{"formula": "gaseous SnH3(OMe)⁺", "case": "doublet, cation of: trihydrido(methoxo)tin", "xc": "ωB97X-D3(BJ)", "Sn-H distance (center to ligand) [Å]": 1.679, "Sn-O distance [Å]": 2.184, "smallest H-Sn-H angle [degrees]": 118, "largest H-Sn-H angle [degrees]": 119, "smallest H-Sn-O angle [degrees]": 96, "largest H-Sn-O angle [degrees]": 98}